Calculated properties

HSE06 gives a (10-10) film of Sn2Ir2Mg (about 12 Å thick (on the ordered crystal's own axes)) a density of states within about 0.2 eV of the Fermi energy of 0.363 states/eV per atom. HSE06 gives the hexagonal GaAu(11-20) surface in #194 (3.8 Å film) a density of states within about 0.2 eV of the Fermi energy of 0.294 states/eV per atom. HSE12s gives the (11-20) surface of YSc2S3 in P-3m1 (5.6 Å film) a density of states within about 0.2 eV of the Fermi energy of 0.454 states/eV per atom. vdW-DF3-opt1 gives the (100) surface of La3Si2C2 in I4/mmm (3.8 Å film) a density of states within about 0.2 eV of the Fermi energy of 0.845 states/eV per atom. r2SCAN+D3(BJ)+SOC predicts that tetragonal AuMoV2 in #123 has a density of states within about 0.2 eV of the Fermi energy of 1.047 states/eV per atom and a ⟨v_F⟩ of 2.650 10⁵ m/s. mBEEF gives a (10-10) film of NbTa2P3 (about 10 Å thick ({11-20} on the underlying hexagonal axes)) a density of states within about 0.2 eV of the Fermi energy of 0.428 states/eV per atom. vdW-DF-C09 gives the tetragonal CrV7(100) surface in #139 (6.2 Å film) a density of states within about 0.2 eV of the Fermi energy of 1.540 states/eV per atom. r2SCAN gives tetragonal Ni2Mn3 in #123 a density of states within about 0.2 eV of the Fermi energy of 0.488 states/eV per atom, a degree of spin polarisation around E_F of -35.65 % and a maximum local spin moment of 3.833 μ_B. r2SCAN+SOC gives the hexagonal Hf4SbAsP2(11-20) surface in #187 (9.3 Å film) a density of states within about 0.2 eV of the Fermi energy of 0.372 states/eV per atom. r2SCAN gives TlHf2C MAX phase a density of states within about 0.2 eV of the Fermi energy of 0.246 states/eV per atom. r2SCAN+SOC gives the rhombohedral Zn2Zr3La2(11-20) surface in #160 (5.1 Å film) a density of states within about 0.2 eV of the Fermi energy of 1.125 states/eV per atom. HSE06 gives a (11-20) film of SnGa2Au2Sr (about 9 Å thick, with Ag for the outermost Au) (remark: doubtful) a density of states within about 0.2 eV of the Fermi energy of 0.295 states/eV per atom. PBEsol predicts that the tetragonal AlCuAg(100) surface in #107 (4.7 Å film) has a density of states within about 0.2 eV of the Fermi energy of 0.314 states/eV per atom. PBEsol gives the hexagonal InAuSc(10-10) surface in #189 (4.4 Å film) a density of states within about 0.2 eV of the Fermi energy of 1.228 states/eV per atom. HSE06 predicts that the rhombohedral ZrScP2(11-20) surface in #166 (3.7 Å film) (remark: doubtful) has a density of states within about 0.2 eV of the Fermi energy of 0.370 states/eV per atom. r2SCAN gives the (100) surface of LaScRhSi2 in I-4m2 (6.2 Å film) a density of states within about 0.2 eV of the Fermi energy of 0.589 states/eV per atom. HSE06 predicts that the tetragonal Ga3V(100) surface in #139 (5.5 Å film) (remark: doubtful: the cell may not be fully relaxed) has a density of states within about 0.2 eV of the Fermi energy of 0.356 states/eV per atom, a degree of spin polarisation around E_F of -48.57 % and a maximum local spin moment of 2.203 μ_B. r2SCAN+D3(BJ) predicts that a sheet of ZrTiTe4 in C2/m (1 layer) (remark: doubtful) has a density of states within about 0.2 eV of the Fermi energy of 0.281 states/eV per atom. SOGGA gives the orthorhombic Pd2PtZr(001) surface in #63 (4.6 Å film) a density of states within about 0.2 eV of the Fermi energy of 0.682 states/eV per atom. PBEsol predicts that L12 Al3Dy has a density of states within about 0.2 eV of the Fermi energy of 1.800 states/eV per atom, a ⟨v_F⟩ of 1.588 10⁵ m/s, a degree of spin polarisation around E_F of -83.72 % and a maximum local spin moment of 4.770 μ_B. AM05 gives the monoclinic Al5Cu3(100) surface in #12 (4.6 Å film) (remark: doubtful) a density of states within about 0.2 eV of the Fermi energy of 0.325 states/eV per atom. PBEsol gives the (100) surface of CeCoGe3 in I4mm (6.4 Å film) a density of states within about 0.2 eV of the Fermi energy of 1.782 states/eV per atom, a degree of spin polarisation around E_F of 59.23 % and a maximum local spin moment of 0.607 μ_B. PBEsol predicts that orthorhombic CrPdO4 in #65 has a density of states within about 0.2 eV of the Fermi energy of 0.383 states/eV per atom, a degree of spin polarisation around E_F of 25.31 % and a maximum local spin moment of 1.469 μ_B. r2SCAN gives the cubic FeWV2(110) surface in #225 (10.4 Å film) (remark: doubtful) a density of states within about 0.2 eV of the Fermi energy of 0.662 states/eV per atom, a degree of spin polarisation around E_F of -4.51 % and a maximum local spin moment of 2.765 μ_B. PBEsol predicts that the bct Sn(001) surface in #139 (6.7 Å film) (remark: doubtful) has a density of states within about 0.2 eV of the Fermi energy of 0.463 states/eV per atom. PBEsol gives the rhombohedral Al4RhIr2Ti(11-20) surface in #166 (10.7 Å film) (remark: not the ground state) a density of states within about 0.2 eV of the Fermi energy of 0.579 states/eV per atom, a degree of spin polarisation around E_F of 16.65 % and a maximum local spin moment of 0.813 μ_B. PBEsol gives the monoclinic Pt2IrLa3(100) surface in #12 (20.6 Å film) a density of states within about 0.2 eV of the Fermi energy of 0.637 states/eV per atom. PBEsol predicts that the tetragonal GaAgSc2(110) surface in #123 (9.3 Å film) has a density of states within about 0.2 eV of the Fermi energy of 0.939 states/eV per atom. HSE12 predicts that the (110) surface of AuZn2Ga in P4/mmm (9.8 Å film) has a density of states within about 0.2 eV of the Fermi energy of 0.194 states/eV per atom. PBEsol predicts that the rhombohedral AlZr6O(11-20) surface in #148 (4.2 Å film) has a density of states within about 0.2 eV of the Fermi energy of 1.331 states/eV per atom. r2SCAN+SOC predicts that trigonal Zr2YN3 in #164 has a density of states within about 0.2 eV of the Fermi energy of 0.261 states/eV per atom. HISS gives the trigonal Mo3V2Nb4(10-10) surface in #164 (7.8 Å film) a density of states within about 0.2 eV of the Fermi energy of 0.762 states/eV per atom.